Simulation summary

Calculations on a surface Hf atom (bonded to 6 O, and to 2 O of the adsorbate; 1.6 Å below the adsorbate-free surface's top heavy atom) beside the adsorbed product of the step O-Hf(NEtMe)3* + O3 → O-Hf(NEtMe)2(NMeCHMe-OOOH)* (earlier: Hf(NEtMe)4 binds at O-H and loses NEtMe as HNEtMe) on hydroxylated m-HfO2(-111) with terminal and bridging OH coverages of 2.3 and 2.3 nm⁻² (adsorbed at a surface density of 0.76 × 10¹⁴ per cm²) with r2SCAN on r2SCAN+rVV10 geometries (remark: the product may have lower forms) yield an atoms-in-molecules (AIM) charge on Hf in the ground state of 2.67 e and a net Bader charge of the core-ionized hafnium atom, core-hole charge included of 2.81 e.